Pt12GaPbAl2 (I4/mmm)
functional: MACE-MPA-0 (machine-learned potential)
shear modulus (Hill average): 57.24 GPa
Young's modulus (Hill average): 157.7 GPa
highest zone-centre vibration of the computed cell: 230.5 cm⁻¹
energy of mixing from Pt6PbAl and Pt6GaAl in the P4/mmm structure: 12.74 meV/atom
Poisson's ratio (Hill average): 0.378
longitudinal speed of sound in a polycrystal: 4.074 km/s

GaKH2 (Cmcm)
functional: DFT (PBEsol)
shear modulus (Hill average): 12.45 GPa
Young's modulus (Hill average): 31.16 GPa
Poisson's ratio (Hill average): 0.251
longitudinal speed of sound in a polycrystal: 3.784 km/s
transverse speed of sound in a polycrystal: 2.181 km/s

GaCuMn (P6_3/mmc)
functional: SevenNet-0 (machine-learned potential)
shear modulus (Hill average): 38.42 GPa
Young's modulus (Hill average): 100.1 GPa
elastic constant C11: 152.1 GPa
elastic constant C12: 71.65 GPa
elastic constant C13: 38.39 GPa
elastic constant C33: 159.8 GPa